Computed values

HSE06 predicts that GaInO3 (#160) has a computed minimum direct energy gap of 2.223 eV. As measured, GaInO3 (β-Ga2O3 type, C2/m) has a band gap of 3.3 eV (approximate).
GLLB-SC gives SiSeS (#57) (Pbcm site ordering, fraction of unlike pairs = 67%) a computed minimum direct energy gap of 4.535 eV.
HSE06 predicts that Mg10SeSTe8 (C222) has a computed minimum direct energy gap of 3.059 eV.
DD-RSH-CAM predicts that BaSr2CaZr2Ti2O12 (R3m) has a computed minimum direct energy gap of 5.162 eV.
HSE06 predicts that AgVO3 (#12) (constrained to the AgTaO3 lattice) has a computed minimum direct energy gap of 2.908 eV and a median optical transition energy E_med of 6.501 eV.
SCAN+rVV10 gives ScZn3AlO6 (R3m) (-2.25% biaxial strain in the (11-20) plane) a computed minimum direct energy gap of 2.516 eV.
r²SCANh gives ScAl5B2N8 (#156) a computed minimum direct energy gap of 3.347 eV.
r2SCAN gives delafossite CuInO2 (sheared by +1.5% between the [1-100] and [11-20] axes) a computed minimum direct energy gap of 1.175 eV.